Calculated properties

formula; space group; case; theory; remark; result
beta-Si₃N₄; -; palladium at the silicon position (Pd(Si)), charge -2, spin 1, about Cs symmetry, nucleus: N with 2 Si at 1.66 Å and 1 Pd at 2.05 Å, 2.05 Å from the atom with the most spin; DD-PBE0 on HSE06 geometries; -; "a_iso(¹⁴N) 22.1 MHz; axial part b of the ¹⁴N hyperfine interaction (A∥ = a_iso + 2b) 3.07 MHz; e²Qq/h (¹⁴N) -2.01 MHz; net spin within the atom's Voronoi cell 0.164 electrons"
decomposition Al(CH₃CH(CH₂)CH₃)3(a) → Al(CH₃CH(CH₂)CH₃)2(a) + CH₃CH(CH₂)CH₃(a) on pre-covered Al/Sc-terminated Al₃Sc(111), 5.4 I nm⁻²; -; A = 2.03 nm²; RPBE//rev-vdW-DF2; "the saddle has no imaginary mode on a rigid slab; any barrier to entering the layer is left out"; E_TS relative to the gas-phase reactant 2.31 eV
clean (110) surface of In₀.₅Ga₀.₅As; -; "F atom (in F3S, which has no bond to the surface; bonded to S; F-S 1.57 Å; one of 2 alike) of reacted SF6 (split into F3S (with no bond to the surface), F (on In), F (on As) and F (on Ga)), θ = 0.69 nm⁻²"; r²SCAN+rVV10; "the alloy is an ordered stand-in; other products may be lower"; z coordinate relative to the highest non-hydrogen atom of the slab without adsorbate 3.4 Å
InP; -; selenium-carbon pair (Se(P)–C(P)), in the q = 0 charge state; r2SCAN meta-GGA; -; "Bader partial charge q on one indium atom lying 1.4 Å from the defect center 0.91 e; In Bader charge (mean of 2 atoms, 3.0 Å from defect centre) 0.90 e; In Bader charge (mean of 2 atoms, 3.4 Å from defect centre) 0.85 e; P Bader charge (mean of 2 atoms, 3.6 Å from defect centre) -0.83 e; Bader partial charge q on one indium atom lying 4.1 Å from the defect center 0.89 e; Bader partial charge q on one indium atom lying 4.6 Å from the defect center 0.85 e"
hydroxylated bixbyite Y₂O₃(111) surface with 3.1 bridging OH groups per nm²; -; "S atom (in CH3O3S; bonded to 3 O and C) of the adsorbed product of the step OH* + MeSO3H → O3SMe* + H2O, θ = 0.52 nm⁻²"; HSE06 ΔSCF on r²SCAN+rVV10 geometries; "not checked against measurements; the product may have lower forms"; S 2p3/2 core-level shift relative to S bonded to 3 O and C in gas-phase MeSO3H -1.67 eV
TaSi₂; P6₂22, hexagonal; carbon in an interstitial position (Cᵢ), ground-state configuration, C adjacent to 2 Si and 1 Ta, for CH₄ reacting to give dissolved C and free H₂; RPBE on rescaled r²SCAN geometries; not checked against measurements; "heat of solution without zero-point correction 4.71 eV; E_sol incl. r2SCAN ZPE 4.20 eV"
splitting of Si₃H₈* into SiH₃SiH₂* and SiH₃* on the silicon-terminated (101̄2) face of NbSi₂ already carrying 6.5 adsorbed bromine atoms per square nanometer; -; A = 1.53 nm²; RPBE//rev-vdW-DF2; "the surface itself rearranges; the layer rearranges into a higher form than its reference, and a lower one may exist; only an estimate, as no saddle converged; it binds differently on the clean surface; the clean surface's value is doubtful"; ΔE_TS relative to the clean surface (gas-phase reference for both) 3.95 eV
near-interface O vacancy in HfO₂/GaN(0001); -; 0.8 Å into amorphous HfO₂ from interface 1 (Ga face, (0001), of GaN), site bonded to 1 Ga + 2 Hf; HSE06 hybrid DFT; one site in one model; "spin-only total magnetic moment of the supercell, charge state -1 1 Bohr magnetons; d_min(Ga-Hf) across the vacancy, q = -1 2.93 Å; maximum Hirshfeld spin moment on a single atom (Hf), charge state -1 0.41 Bohr magnetons"
4H-SiC; -; oxygen-silicon pair (Oᵢ–Si(C)), 4H, q = 0, C site (4 × Si at 1.89 Å); r2SCAN meta-GGA; such values missed their lab check; "C 1s initial-state CLS (binding-energy scale, perfect-crystal reference) of one atom at a distance of 2.8 Å from the defect centre -0.06 eV; C 1s initial-state CLS (binding-energy scale, perfect-crystal reference) of one atom at a distance of 2.9 Å from the defect centre 0.06 eV; C 1s binding energy shift from the defect-free crystal in the initial-state approximation, for one atom 3.0 Å from the defect centre (lower value of 2 site types at this distance) -0.45 eV; initial-state C 1s core-level binding energy shift relative to the pristine crystal for an atom 3.0 Å from the defect center (higher value of 2 inequivalent site types at that distance) -0.14 eV; C 1s initial-state CLS (binding-energy scale, perfect-crystal reference) of one atom at a distance of 3.1 Å from the defect centre 0.23 eV; C 1s initial-state CLS (binding-energy scale, perfect-crystal reference) of one atom at a distance of 3.3 Å from the defect centre -0.25 eV"
O vacancy with added H and F near the a-HfO₂/a-InGaZnO₄ interface; -; a-HfO₂ side of interface 1, d = 5.7 Å; HISS; "one site in one model; one charge is only metastable; the same calculation in HSE06 missed its lab check"; (+2/0) charge transition level above the VBM of amorphous InGaZnO₄ 4.29 eV
gaseous SiF2(NiPr2); -; name: (diisopropylamido)difluorosilicon; binary-encounter-Bethe (BEB) theory on G0W0 levels//ωB97X-D3(BJ); this method missed its lab check; maximum total electron-impact ionization cross section 24.0 Å²
clean (100) surface of MgO; -; ligand transfer O* + SOF2 → O-SOF* + F*, which hands F to a top Mg atom (originally bonded to 5 O), cell area 1.41 nm²; HSE06-D3(BJ)//r²SCAN+rVV10; not checked against measurements; "pre-reaction adsorption energy, negative for a bound state -1.77 eV; best-site reaction energy, ΔE_r, with the separated reactants as the zero of energy -1.24 eV"